Simulation summary

Task: estimate the r2SCAN ΔSCF on r2SCAN+rVV10 geometries result for a surface O atom (bonded to 2 H and Al; donating an H bond to Cl, donating an H bond to O; level with the adsorbate-free surface's top heavy atom) beside intact adsorbed SiCl4 on AlN(0001), with OH on three in four of the top Al atoms and H2O on the rest (coverage 1.00 per nm²) (remark: its lab check passed, but had no case like this; the slab has an unscreened polarization field; the surface is metastable, as it has a lower form; partly dissociated, with a bond stretched by over 18%; the slab's own field lowers the top's lines by roughly 0.55 eV against the substrate's; a bond of the surface opens).
Answer: O 1s binding energy (referenced to the vacuum level of the adsorbate-free surface, calibrated to one measured line) 537.90 eV

Task: estimate the r2SCAN meta-GGA result for nitrogen substituting for oxygen together with added hydrogen near the amorphous HfO2/amorphous In2O3 interface (2.3 Å from interface 1 on the amorphous In2O3 side) (remark: one site in one model; a metastable level in HSE06; the glass itself may hold the carrier; the passivant doesn't stay bonded at the defect; its depth differs with its charge; the same calculation in HSE06 missed its lab check).
Answer: (+1/0) charge transition level above the VBM of amorphous In2O3 0.80 eV

Task: estimate the DLPNO-CCSD(T)/CBS//B3LYP-D4 plus ωB97M-V/SMD solvation result for the aqueous cleavage of the Si-H bond of Si(SiH3)(OH)2-H (a cluster model of silicon) by water (helped by NH3) (3 further explicit waters, etchant at 1 mol/L, associative path) (remark: this method missed its lab check).
Answer: free energy of the pre-reaction complex with respect to the isolated reactants at 25 °C 20.2 kJ/mol, free energy of TS1 (Si–O formation with H transfer) relative to the isolated reactants at 25 °C 58.7 kJ/mol, ΔG of the adduct intermediate with respect to the separate reactants at 25 °C 50.7 kJ/mol, G_rel of the second TS (Si–H bond rupture with H transfer, 25 °C, zero at the isolated reactants) 81.4 kJ/mol and Gibbs free energy of the product complex relative to the separated reactants at 25 °C -67.7 kJ/mol

Q: What does r2SCAN+rVV10 give for the reaction Te-O + NH3 → Te-NH2 + H-O of one molecule with one Te-O bond in TeO2 glass (one 2.03 Å bond taken as typical, in a 123° Te–O–Te linkage with 4 O on the attacked Te and 2 Te on the leaving-group O, once the product has formed) (remark: a learned potential made the glass; other bonds change too; the attacked bond doesn't fully break; the search may have missed a lower form)?
A: The separation between the Te under attack and the departing O is 2.42 angstrom, the distance between the attacked Te and the N of the molecule is 2.16 angstrom, the separation of the migrating hydrogen from the molecule-derived nitrogen is 3.20 angstrom and the distance between the leaving-group oxygen and the transferring hydrogen is 0.98 angstrom.

Task: estimate the r2SCAN + T-matrix and Boltzmann transport result for In-site Fe (Fe_In) in bixbyite In2O3 (S6 In site, charge state +1, 4 unpaired electrons, phonon scattering by free carriers neglected, 1e20 cm⁻³ defects) (remark: this method missed its lab check on dopants that give free carriers; the defect's scattering is probably a little low; leaves out scattering by the defect's spin or reorientation; the change in the bonds probably reaches beyond the atoms calculated).
Answer: lattice thermal conductivity κL at 300 K including only the force-constant perturbation of the defect 12.1 W m⁻¹ K⁻¹

Task: estimate the ωB97X-D3(BJ) result for gaseous Co(CH3N(CH3)NH)(CO)3.
Answer: μ_tot 4.41 D

Task: estimate the r2SCAN with HSE06 band edges result for interstitial Pt in MgZnO2 (space group Pmc21) (an ordered alloy, in the growth that favours it most, with chemical potentials relative to the elements of 0 eV for Pt) (remark: a lower state may be missing; an unsure finite-size correction; not checked against measurements).
Answer: formation energy at the VBM for charge state +4 -0.27 eV

Task: estimate the r2SCAN meta-GGA result for the La-Mg pair (La_Hf–Mg_Hf) in ferroelectric orthorhombic HfO2 (most stable configuration of each charge state) (remark: not checked against measurements).
Answer: lowest principal elastic dipole moment at charge -1 and EF = Ev (positive sign: defect expands the lattice) 9.5 eV, middle principal elastic dipole moment at charge -1, Fermi level at VBM (sign convention: positive expands the crystal) 17.9 eV and maximum principal elastic dipole, charge -1, EF − E_VBM = 0 (positive for expansion) 21.9 eV